First-principles data

[MACE-MPA-0 (machine-learned potential)] A15 V3Pd, titanium-for-vanadium substitution (Ti_V), sublattice concentration 1/24: substitution energy E_sub = -0.32 eV
[N12] Sr2CuO2Cl (#166), fluorine-for-oxygen substitution (F_O), sublattice concentration 1/8 (remark: doubtful: it includes the strain energy of another functional's geometry): substitution energy E_sub = 0.61 eV